r2SCAN+rVV10 predicts that orthorhombic ThC2Cl2 in Pmmn, No. 59 has an E_f of -1.03 eV per atom.
r2SCAN+rVV10 predicts that triclinic NaH2F3 in P-1, No. 2 has an E_f of -2.17 eV per atom. As measured, NaH2F3 (phase not stated) has a formation enthalpy of -295.2 kcal/mol (single crystal, 298 K).
HSEsol predicts that monoclinic sodium tin sulfide Na2SnS3 in C2/m, No. 12 has an E_f of -0.96 eV per atom.
r2SCAN+rVV10 gives orthorhombic magnesium palladium bromide MgPdBr6 in Fdd2, No. 43 an E_f of -0.83 eV per atom.
PBE0 gives tetragonal rubidium thallium fluoride RbTl4F5 in I-4, No. 82 an E_f of -1.90 eV per atom.
DFT (r2SCAN) predicts that monoclinic manganese niobium oxide Mn5NbO12 in C2/m, No. 12 has an E_f of -2.18 eV per atom.
r2SCAN0 predicts that LuYCl6 in Fm-3m has an E_f of -2.59 eV per atom.
DFT-PBE gives cubic Li-Mg-Tl compound Li2MgTl in F-43m, No. 216 an E_f of -0.21 eV per atom.
DFT (r2SCAN) predicts that 6R-CaSi2 in R-3m, No. 166 has an E_f of -0.43 eV per atom. Measurements on it find a formation enthalpy of -151.04 kJ/mol.
DFT (r2SCAN) predicts that orthorhombic titanium iron arsenide TiFeAs in Pnma, No. 62 (NM calculation) has an E_f of -0.57 eV per atom.
r2SCAN+rVV10 gives orthorhombic Cs2PdBr3Cl in Cmc21, No. 36 an E_f of -1.47 eV per atom.
DFT (r2SCAN) gives tetragonal Th4O4Te3 in I4/mmm, No. 139 (NM calculation) an E_f of -2.90 eV per atom.
DFT (r2SCAN) predicts that rhombohedral silver bismuth oxide AgBiO2 in R-3m, No. 166 has an E_f of -0.76 eV per atom.
DFT (r2SCAN) predicts that CoCrMoO6 in P-421m has an E_f of -1.93 eV per atom.
DFT (r2SCAN) gives orthorhombic Ba2InO2N in Cmc21, No. 36 an E_f of -1.78 eV per atom.
DFT (r2SCAN) predicts that rhombohedral barium rhenium fluoride BaReF6 in R-3m, No. 166 has an E_f of -3.12 eV per atom.
r2SCAN+rVV10 gives tetragonal Ti-Ta-Tc compound TiTa2Tc in P4mm, No. 99 an E_f of -0.27 eV per atom.
hybrid DFT (HSE06) predicts that cubic potassium sodium zirconium oxide K3NaZrO4 in P-43m, No. 215 has an E_f of -1.76 eV per atom.
DFT (r2SCAN) gives orthorhombic Sc-Os-Zn compound ScOsZn in Cmcm, No. 63 an E_f of -0.40 eV per atom.
DFT (r2SCAN) predicts that 12R-BaCrO3 has an E_f of -2.64 eV per atom.
DFT (r2SCAN) gives orthorhombic Sr-Mg-Al compound SrMgAl in Pnma, No. 62 an E_f of -0.16 eV per atom.
DFT (r2SCAN) predicts that LiMn3O4 in Cmmm has an E_f of -2.02 eV per atom.
DFT-PBE gives tetragonal Ce2Ti2Ge2N in I4/mmm, No. 139 an E_f of -1.03 eV per atom.
hybrid DFT (HSE06) gives rhombohedral yttrium copper sulfide YCu3S3 in R-3, No. 148 an E_f of -1.05 eV per atom.
DFT (r2SCAN) predicts that Ag2PbWO6 in R3 has an E_f of -1.21 eV per atom.
DFT (r2SCAN) gives tetragonal europium palladium silicide EuPdSi in I41md, No. 109 an E_f of -0.81 eV per atom.
DFT-PBE gives trigonal calcium cadmium antimonide CaCd2Sb2 in P-3m1, No. 164 an E_f of -0.47 eV per atom.
r2SCAN+U gives trigonal potassium nickel indium fluoride KNiInF6 in P-31c, No. 163 an E_f of -2.72 eV per atom.
DFT (r2SCAN) gives orthorhombic cesium cobalt sulfide Cs2Co3S4 in Ibam, No. 72 an E_f of -0.85 eV per atom.
DFT (r2SCAN) gives orthorhombic Sc-Ni-In compound ScNiIn2 in Cmcm, No. 63 an E_f of -0.45 eV per atom.
r2SCAN+rVV10 predicts that orthorhombic Cs-Li-Bi compound Cs2LiBi in Cmcm, No. 63 has an E_f of -0.58 eV per atom.
hybrid DFT (HSE06) gives LiRaTeF in P4/nmm an E_f of -2.43 eV per atom.